crystal	symmetry	theory	result
hexagonal La₂NiPdSb₂	P-6m2, no. 187	r2SCAN	electron occupation of the 5d subshell per lanthanum atom 2.0; centroid of the occupied La 5d PDOS (EF = 0) -2.76 eV; electron occupation of the 4f subshell per lanthanum atom 0.2; centroid of the occupied La 4f PDOS (EF = 0) -1.87 eV; electron occupation of the 3d subshell per nickel atom 9.0; centroid of the occupied Ni 3d PDOS (EF = 0) -1.57 eV
monoclinic Mn(SCN)₂·4H₂O	P2₁/c, no. 14	r2SCAN+rVV10	calculated electronic band gap 3.0 eV
V2Co2Au	P4/mbm	r2SCAN	first-neighbor distance r(V–Co) 2.42 Å; first-neighbor distance r(Co–Au) 2.67 Å
tetragonal Cs₂MnI₂Br₄	I4/mmm, no. 139	r2SCAN+U+rVV10	first-neighbor distance r(Mn–Br) 2.46 Å; first-neighbor distance r(Mn–I) 2.99 Å; first-neighbor distance r(Cs–Br) 3.76 Å
monoclinic Rh₇In₃	C2/m, no. 12	r2SCAN	lightness in the CIE L*a*b* color space 84; a* 3; b* (CIELAB color) -1; C* value in CIELAB color space 3
orthorhombic La₃Bi₂Sb	Immm, no. 71	r2SCAN+rVV10	electron occupation of the 5d subshell per lanthanum atom 1.9; electron occupation of the 4f subshell per lanthanum atom 0.2; centroid of the occupied La 4f PDOS (EF = 0) -1.15 eV; electron occupation of the 6s subshell per bismuth atom 1.6; centroid of the occupied Bi 6s PDOS (EF = 0) -10.17 eV; electron occupation of the 6p subshell per bismuth atom 3.7
rhombohedral CaMg₂Au₂Zn₂	R-3m, no. 166	r2SCAN	hyperbolic bandwidth 0.00 eV; absorptive part ε2 of the interband dielectric function averaged from 800 to 2500 nm 29
C18H48Ge4Si	R3	r2SCAN+rVV10	band center ε_2p − E_VBM of occupied C states -3.93 eV; electron occupation of the 1s subshell per hydrogen atom 0.7; band center ε_1s − E_VBM of occupied H states -5.05 eV
tetragonal Sr₂Cu₂TeSF₂	P4mm, no. 99	r2SCAN	S-site Vzz -3.28 ×10²¹ V/m²; quadrupole asymmetry parameter for sulfur 0.00; magnitude of e²qQ/h at the S site 5.51 MHz; highest-frequency S NQR line 2.75 MHz; F-site Vzz 0.74 ×10²¹ V/m²; quadrupole asymmetry parameter for fluorine 0.50
monoclinic BaBe₂H₆	C2/c, no. 15	r2SCAN	electron DOS effective mass 0.62 m0; conduction-band effective DOS at 300 K 1.2e+19 cm⁻³; CB1–CB2 separation 0.87 eV; effective hole mass 1.6 m0; density-of-states mass md* for holes 2.9 m0; Nv at 300 K 1.3e+20 cm⁻³
monoclinic La₂UPuN₆	P2₁/c, no. 14	r2SCAN	Nv at 300 K 1.9e+20 cm⁻³; ΔE to next VB (same spin) 0.00 eV; absolute energy difference between the majority- and minority-spin VBMs 0.19 eV
Na3La2US6	C2/m	r2SCAN	maximum sphere-projected spin moment 2.54 μB
MnCo3H4	Pm-3m	r2SCAN	first-neighbor distance r(Co–H) 1.87 Å; first-neighbor distance r(Mn–H) 1.87 Å
FeCoIrGa	F-43m	r2SCAN	enthalpy of formation -0.4 eV/atom
cubic YMg₂Zn	F-43m, no. 216	r2SCAN	volume 22 Å^3/atom
epsilon-Fe₂O₃	-	r2SCAN+U	elastic stiffness constant C44 67.2 GPa; elastic stiffness constant C55 50.6 GPa; elastic stiffness constant C66 81.4 GPa
orthorhombic Mn₅PdPt₄	Pmmm, no. 47	r2SCAN	abs(m_spin) on Mn (SOC) 4.04 μB
triclinic C₂₄H₂₂O₄	P-1, no. 2	HSE06	calculated direct band gap 4.06 eV; calculated SOC-corrected band gap 4.02 eV
orthorhombic Cs₂MoO₂F₄	Cmc2₁, no. 36	r2SCAN shifted to the HSE06 gap	direct absorption onset at α = 1 μm⁻¹ 5.52 eV; calculated absorption onset energy minus bandgap 0.25 eV; direct absorption onset at α = 10 μm⁻¹ 6.07 eV; absorption coefficient at 589 nm from direct transitions 0.00 per μm; ideal PCE at 0.5 μm absorber thickness (direct transitions only) 0.0 %
triclinic BaAg₅S₄	P-1, no. 2	r2SCAN+rVV10	modulus of rigidity 10.8 GPa; Young's modulus (Y) 28.9 GPa; Poisson's ratio ν 0.34; crystal density 5.37 g/cm^3; B 22.7 GPa; Ranganathan–Ostoja-Starzewski anisotropy index 4.3
tetragonal NiCoCrO₄	P4₁, no. 76	r2SCAN+U shifted to the HSE06 gap	long-wavelength refractive index 2.26; ion-clamped dielectric constant 5.12; n(589 nm) 2.36; static electronic birefringence 0.014; 589 nm birefringence 0.017; Abbe's number 16
orthorhombic CoNi₂Be₃	Cmmm, no. 65	r2SCAN	Co-3d N(EF) per eV per Co atom 0.44; Ni-3d N(EF) per eV per Ni atom 0.27
tetragonal CaIr₄Si₃	P4/mmm, no. 123	r2SCAN	interband contribution to ε2 at 3 eV 12; interband contribution to ε2 at 5 eV 8.2
rhombohedral KYbS₂	R-3m, no. 166	r2SCAN	logarithmic volume derivative of the magnetic moment -0.13; B 45.0 GPa